DFT results

trirutile Cr2WO6 | r2SCAN+U | largest local spin moment inside an integration sphere 2.40 μ_B | ΔE (lowest non-altermagnetic order minus lowest altermagnetic order) -15 meV per magnetic atom [measured: ordered moment = 2.14 μB (for Cr, 4.2 K)]